Crystal & Case & Functional & Remark & Result \\
\hline
transition state for diffusion of B into the N-terminated ε-TaN(10-11) surface & B coverage 1.2 × 10¹⁴ cm⁻², lowest-energy adsorption site ↔ lowest-energy subsurface site no deeper than 2.15 Å & rev-vdW-DF2 & the saddle leads to a state with a displaced host atom & vibrational wavenumber of B in the frozen host (lower of two modes normal to the path) 417 cm-1; higher of the two B vibrational frequencies perpendicular to the path (host atoms fixed) 813 cm-1 \\
interstitial B in the W(110) subsurface & 1.8 B atoms/nm², lowest-energy site within 2.15 Å below the surface & rev-vdW-DF2 & - & lowest of three vibrational eigenfrequencies with only the B atom free to move 587 cm-1; B vib. freq. (fixed host, 2nd highest of 3 modes) 599 cm-1; ν_max(B) (highest of 3 modes, fixed host) 895 cm-1 \\
subsurface interstitial B under the Rh(100) surface & 1.7 B atoms/nm², most stable site up to 2.15 Å deep & rev-vdW-DF2 & - & lowest of three vibrational eigenfrequencies with only the B atom free to move 594 cm-1; B vib. freq. (fixed host, 2nd highest of 3 modes) 622 cm-1; ν_max(B) (highest of 3 modes, fixed host) 623 cm-1 \\
excess boron atom in a-W2N & in one cell, at the most stable site, with nearby atoms W 2.23, W 2.23, W 2.24, W 2.25, W 2.29, W 2.36, W 2.53 Å away & r2SCAN & a learned potential made the glass & vibration frequency of the softest of the three boron modes in a static host 501 cm-1; intermediate of the three vibrational eigenfrequencies of the B atom in a static host 626 cm-1; boron vibrational wavenumber in the fixed host (highest of three modes) 657 cm-1 \\